DFT results

| Formula | Symmetry | Theory | net magnetic moment μ [μB/atom] |
|---|---|---|---|
| Fe2Cu | I4/mmm | r2SCAN | 1.89 |
| TlAlO3 | P63/mmc | r2SCAN | 0.00 |
| Tl3AsSe3 | P213 | r²SCAN+rVV10 | 0.00 |
| Te2SeO7 | #31 | r2SCAN | 0.00 |
| HgC6 | #191 | r²SCAN+rVV10 | 0.00 |
| Sn2Th3S3 | #139 | r²SCAN+rVV10 | 0.00 |
| Lu2TeS2 | #71 | r²SCAN+rVV10 | 0.00 |
| K2Ta2O5 | P42/mmc | r2SCAN | 0.00 |
| SnTi6Pb2Sr3O18 | #156 | r2SCAN | 0.00 |
| Fe2Sr3TeO9 | #164 | r²SCAN+U | 0.00 |
| BiBaK | #194 | r²SCAN+rVV10 | 0.00 |
| IrNiFe2TaTi3As4 | #3 | r2SCAN | 0.00 |